1. monoclinic K2Cd2STeSe [Cm, No. 8], (001) in-plane biaxial strain of +1.5%: HSE06 longest distance from Se to its first shell of neighbours 2.745 Å, strain normal to the (001) plane -1.256 %
2. TaPtS2Se2 [P2/m], at 2 GPa: r²SCAN+D3(BJ) longest distance from Se to its first shell of neighbours 2.589 Å, change in volume -4.708 %
3. monoclinic Pb2Cd4Se3Te3 [Cm, No. 8], at 3 gigapascals: PBEsol longest distance from Se to its first shell of neighbours 2.795 Å, change in volume -8.176 %
4. triclinic C6H3F5O3Se [P-1, No. 2], at 1.5 gigapascals: r²SCAN+D3(BJ) longest distance from Se to its first shell of neighbours 1.956 Å, change in volume -7.455 %
5. monoclinic Cu2ZnSnS3Se [Cc, No. 9], (001) in-plane biaxial strain of +3%: r2SCAN longest distance from Se to its first shell of neighbours 2.593 Å, strain normal to the (001) plane -2.564 %
6. YNbSe4 [C2/c], +0.75% biaxial strain in the (100) plane: r2SCAN longest distance from Se to its first shell of neighbours 3.023 Å, strain normal to the (100) plane -0.611 %
7. As4Se2S3 [C2/c], -1.2% uniaxial strain along [100]: r²SCAN+D3(BJ) longest distance from Se to its first shell of neighbours 2.458 Å, mean transverse strain 0.140 %
8. AlGaP2Te4Se4 [P1], -0.5% uniaxial strain along [100]: HSE06 longest distance from Se to its first shell of neighbours 2.444 Å, mean transverse strain 0.143 %
9. monoclinic VMo3S7Se [Cm, No. 8], -1% uniaxial strain parallel to [001]: r²SCAN+D3(BJ) longest distance from Se to its first shell of neighbours 2.516 Å, mean transverse strain 0.189 %
10. monoclinic hafnium tin selenide Hf2Sn3Se10 [C2/m, No. 12], (001) in-plane biaxial strain of -1.5%: r²SCAN+D3(BJ) longest distance from Se to its first shell of neighbours 2.759 Å, strain normal to the (001) plane 0.954 %
11. monoclinic titanium platinum selenide Ti2PtSe6 [C2/m, No. 12], at 1.5 gigapascals: r²SCAN+D3(BJ) longest distance from Se to its first shell of neighbours 2.550 Å, change in volume -3.987 %
12. monoclinic MoSn2S4Se2 [C2/m, No. 12], (001) in-plane biaxial strain of -1%: r²SCAN+rVV10 longest distance from Se to its first shell of neighbours 2.671 Å, strain normal to the (001) plane 0.954 %